First-principles data

rev-vdW-DF2//r²SCAN+rVV10 run on hydroxylated monoclinic ZrO2(-111), with 4.5 bridging OH per nm², carrying the product of O-H* + Ru(cymene)(chd) → O-Ru(cymene)(chd·H)*, reaction Ru(cymene)(chd·H)* + H2 → RuH(cymene)(chd·H)* + H* (with that H on an atom that held the fragment), slab cell with a surface area of 1.33 nm² (remark: not checked against measurements) finished: reaction energy (from the separated reactants to the adsorbed products) = 0.14 eV
rev-vdW-DF2//r²SCAN+rVV10 run on Si(100)-(2×1), with one H on each dimer atom, carrying the product of Ru(chd)(CO)3 → Ru(chd)(CO)2* + CO, reaction RuH(chd)(CO)2* + H2 → RuH2(CO)2(chd·H)*, slab cell with a surface area of 1.18 nm² (remark: not checked against measurements; other bonds change too) finished: reaction energy (from the separated reactants to the adsorbed products) = 0.48 eV
rev-vdW-DF2//r²SCAN+rVV10 run on AlN(0001), with NH2 on three in four of the top Al atoms and NH3 on the rest, carrying the product of Mo(cht)(CO)3 → Mo(cht)(CO)2* + CO, reaction Mo(cht)(CO)2* + H2 → Mo(cht)(CO)2(H2) (which leaves the surface), slab cell with a surface area of 1.00 nm² (remark: not checked against measurements; the polar slab has an unscreened field) finished: reaction energy (from the separated reactants to the separated products) = 0.38 eV
optB88-vdW//r²SCAN+rVV10 run on Ge(100)-(2×1), with one H on each dimer atom, reaction Ge-H* + MoF6 → Ge-F* + MoHF5, 1.28 nm² cell (remark: not checked against measurements) finished: reaction energy (from the separated reactants to the adsorbed products) = 0.09 eV, reaction energy (from the separated reactants to the separated products) = 0.90 eV, desorption energy of the gaseous product = 0.81 eV
ωB97M-V//r²SCAN+rVV10 run on amorphous SiO2 with 4.1 OH per nm², reaction O-H* + HfCl4 → O-HfCl3* + HCl at a full inhibitor layer of (dimethylamino)dimethyl(octyl)silane (bound by SiMe2(nOct)(NMe2) + H* → SiC10H23* + C2H7N; 2.8 per nm²), less one molecule per cell,, 1.45 nm² cell (remark: not checked against measurements; one patch of a glass that a learned potential made; the reference layer relaxed to a lower form; the slab has a lower form) finished: reaction energy (from the separated reactants to the adsorbed products) = -0.33 eV
rev-vdW-DF2//r²SCAN+rVV10 run on a-HfO₂ with a surface OH coverage of 6.7 per nm², reaction [C6H6N]* + GaCl3 → Cl* + [C6H6N]GaCl2 at a full inhibitor layer of aniline (bound by aniline + OH* → C6H6N* + H2O; 4.2 per nm²), less one molecule per cell,, slab cell with a surface area of 1.19 nm² (remark: not checked against measurements; in the adsorbed product the ligand only bridges to the surface; one patch of a glass that a learned potential made) finished: reaction energy (from the separated reactants to the adsorbed products) = -0.79 eV
r²SCAN+rVV10 run on non-crystalline Si₃N₄ with 4.3 surface NH₂ and 4.3 surface NH per square nanometer, reaction N-H* + CCTBA → N-Co2(CO)6(C6H10·H)* (with further changes of bonds; CCTBA = dicobalt hexacarbonyl tert-butylacetylene), slab cell with a surface area of 1.16 nm² (remark: not checked against measurements; its edge-sharing tetrahedra may be unusually reactive; one patch of a glass that a learned potential made; other bonds change too; the slab has a lower form) finished: reaction energy (from the separated reactants to the adsorbed products) = -0.17 eV
rev-vdW-DF2//r²SCAN+rVV10 run on clean molybdenum (110) surface, reaction MoF6 → MoF4* + F* + F* at a full inhibitor layer of acetic acid (bound by AcOH → C2H3O* + O* + ½ H2; 3.9 per nm²), less one molecule per cell,, slab cell with a surface area of 1.54 nm² (remark: not checked against measurements; other bonds change too) finished: reaction energy (from the separated reactants to the adsorbed products) = -1.62 eV
optB88-vdW//r²SCAN+rVV10 run on bare (100) face of TiN, reaction Mo(cht)(CO)3 → Mo(cht)(CO)2* + CO* (Mo(cht)(CO)3 = tricarbonyl(cycloheptatriene)molybdenum) at a full inhibitor layer of trimethoxy(propyl)silane (bound by Si(nPr)(OMe)3 → SiC5H13O2* + CH3O*; 1.7 per nm²), slab cell with a surface area of 1.78 nm² (remark: not checked against measurements) finished: reaction energy (from the separated reactants to the adsorbed products) = -0.03 eV
optB88-vdW//r²SCAN+rVV10 run on clean ruthenium (0001) surface, reaction [C5H14NSi]* + Hf(MeCp)2Me2 → Me* + [C5H14NSi]Hf(MeCp)2Me* (Hf(MeCp)2Me2 = dimethylbis(methylcyclopentadienyl)hafnium) at a full inhibitor layer of (dimethylamino)trimethylsilane (bound by SiMe3(NMe2) → SiC5H14N* + ½ H2; 1.9 per nm²), slab cell with a surface area of 1.57 nm² (remark: not checked against measurements) finished: reaction energy (from the separated reactants to the adsorbed products) = -0.13 eV
rev-vdW-DF2//r²SCAN+rVV10 run on clean cobalt (0001) surface, reaction MoCl5 → MoCl5* (between the inhibitors) at a full inhibitor layer of butanal (bound by butanal → C4H7O* + ½ H2; 6.1 per nm²), less one molecule per cell,, slab cell with a surface area of 1.47 nm² (remark: not checked against measurements; the inhibitors move aside, over an unknown barrier; the reference layer relaxed to a lower form) finished: reaction energy (from the separated reactants to the adsorbed products) = -0.97 eV
optB88-vdW//r²SCAN+rVV10 run on clean NiSi(010) (Pnma setting, b the shortest axis), reaction Ru(EtCp)2 → Ru(EtCp)* + EtCp* (Ru(EtCp)2 = bis(ethylcyclopentadienyl)ruthenium), slab cell with a surface area of 1.13 nm² (remark: not checked against measurements; the slab has a lower form) finished: reaction energy (from the separated reactants to the adsorbed products) = -2.87 eV